DFT results

When a thin (110)-oriented layer of Al2BiSb (approximately 9 Å thick, with P on the outermost Bi sites) is calculated with r2SCAN, the electron affinity (EA) is 4.07 eV.
We ran rMS-RPBEl on a (11-20) slab of As2PdY2 [No. 186] (8.5 Å thick film) and found that its electron affinity (EA) is 3.36 eV.
When a (010) slab of Ag2CdS3SiTe [No. 8] (7.9 Å thick film) is calculated with optB88-vdW, the electron affinity (EA) is 4.13 eV.
When a 2D slab of AsClTe is calculated with r2SCAN (remark: doubtful), the electron affinity (EA) is 3.46 eV.
We ran HSE12s on the (100) surface of Sr2MnO3F [P4/nmm] (7.6 Å film) (remark: not the ground state) and found that its electron affinity (EA) is 2.79 eV.
When a (100) slab of As4GaIn4N [No. 82] (13.6 Å thick film) is calculated with LDA, the electron affinity (EA) is 4.40 eV.
When a (001) slab of SC16 AsGa (6.9 Å thick film) is calculated with LDA, the electron affinity (EA) is 4.22 eV. When AsGa (cubic, F-43m) is measured, the electron affinity is 4.07 eV.
When the (0001) surface of hexagonal YH3O3 [P63/m] (8.7 Å film) is calculated with vdW-DF3-opt1, the electron affinity (EA) is 1.87 eV.
We ran r2SCAN on a (11-20) slab of AlInTe2 [No. 160] (10.1 Å thick film) and found that its electron affinity (EA) is 4.35 eV.
When the (001) surface of K2TlVSe4 [I-42m] (19.1 Å film) is calculated with AM05, the electron affinity (EA) is 4.20 eV.
We ran HSE06 on a (100) slab of F7RbTl2 [No. 65] (6.9 Å thick film) and found that its electron affinity (EA) is 5.59 eV.
When a (010) slab of Pb4Se2SnTe3 [No. 12] (8.9 Å thick film) is calculated with HISS, the electron affinity (EA) is 3.61 eV.
We ran r2SCAN on a (110) slab of CuS3ScSn [No. 36] (7.2 Å thick film) and found that its electron affinity (EA) is 3.75 eV.
We ran r²SCAN+D3(BJ) on a (100) slab of AsCaK [No. 129] (10.1 Å thick film) and found that its electron affinity (EA) is 2.00 eV.
We ran PBEsol on a (100) slab of O6Ta2Zn [No. 44] (5.6 Å thick film) and found that its electron affinity (EA) is 3.08 eV.
When a (010) slab of CoLaN3 [No. 12] (8.0 Å thick film) is calculated with r2SCAN, the electron affinity (EA) is 2.27 eV.
We ran LDA on a (100) slab of CdC4N2H4Cl2 [No. 12] (17.3 Å thick film) and found that its electron affinity (EA) is 4.37 eV.
When a (11-20) slab of AuH2Li [No. 166] (11.0 Å thick film) is calculated with mBEEF, the electron affinity (EA) is 3.84 eV.
When a (110) slab of Li2NaSb [No. 225] (16.7 Å thick film) is calculated with HSE06, the electron affinity (EA) is 2.66 eV.
We ran r²SCAN+D3(BJ) on a 2D slab of Sb6Se4Te5 [No. 12] (2 layers thick) and found that its electron affinity (EA) is 4.59 eV.
We ran r²SCAN+D3(BJ) on a (100) slab of F6K2NaSc [No. 87] (11.9 Å thick film) and found that its electron affinity (EA) is 1.48 eV.
When a (100) slab of AsIn2P [No. 31] (10.6 Å thick film) is calculated with r2SCAN, the electron affinity (EA) is 4.03 eV.
When a 2D slab of F2O6P2Ti [No. 164] (layer number N = 1) is calculated with mTASK, the electron affinity (EA) is 4.47 eV.
We ran LDA on the (101) surface of TlSe-type TlInTe2 [I4/mcm] (10.8 Å film) and found that its electron affinity (EA) is 4.36 eV.
We ran PBEsol on a (010) slab of MgTe4Y2 [No. 12] (10.6 Å thick film) and found that its electron affinity (EA) is 4.01 eV.
We ran r2SCAN on the (10-10) surface of LiRhSe2 [P-3m1] (16.3 Å film) and found that its electron affinity (EA) is 5.17 eV.
We ran sX-LDA on a (001) slab of AuBr4Rb [No. 14] (4.4 Å thick film) and found that its electron affinity (EA) is 5.30 eV.
We ran r²SCAN+D3(BJ)+SOC on a (001) slab of Ge2Sn [No. 141] (film thickness: 9.0 Å, termination: H) and found that its electron affinity (EA) is 3.99 eV.
We ran TASK on a (100) slab of CsNaPo [No. 129] (8.0 Å thick film) and found that its electron affinity (EA) is 0.50 eV.
We ran HSE12s on a (100) slab of C2SiTi [No. 115] (11.1 Å thick film) and found that its electron affinity (EA) is 3.75 eV.
We ran HSEsol+SOC on a 2D slab of Hf3S8Ti [No. 166] (3 layers thick) and found that its electron affinity (EA) is 5.42 eV.
We ran HLE16 on a (100) slab of InSe3Y [No. 11] (13.9 Å thick film) and found that its electron affinity (EA) is 4.94 eV.